[PBEsol] PtIrGeSi in P2_1/m, no. 11, (010) surface plane, 3.6 Å thick film: density of states within about 0.2 eV of the Fermi level = 0.453 states/eV per atom
[PBE] Al4P2S3 in P-6m2, no. 187, (11-20) surface plane, 7.5 Å thick film: density of states within about 0.2 eV of the Fermi level = 0.499 states/eV per atom
[PBEsol] iron rhodium, film with its surfaces parallel to the (110) planes, ≈10-Å-thick layer: lattice constant a = 2.974 Å, lattice constant b = 4.207 Å, mean distance to the nearest neighbour = 2.540 Å, height between the outermost atoms = 8.505 Å
[r2SCAN+D4] BiSb3Se3Te3 in Cm, neutral Bi-on-Se antisite (next to 3 Bi and 3 Sb), 30-atom cell (remark: doubtful: the moment doesn't fit the electron count, so bands are partly filled on this k-mesh): net spin moment of the cell = 0.552 μB, largest spin moment on one atom = 0.098 μB
[PBE] cobalt digermanide in P-3m1, no. 164, (10-10) surface plane, 7.9 Å thick film: work function = 4.5 eV
[LDA] BiSbSTe2, 2D sheet (remark: doubtful): ionization energy = 5.1 eV
[WC] rock-salt lead sulfide, (001) surface plane, 18.0 Å thick film: surface energy = 0.3 J/m²
[r2SCAN] beta-cristobalite SiO2 in I-42d, F substituting for O, 1 in 16: net spin moment of the cell = 1 μB, largest spin moment on one atom = 0.160 μB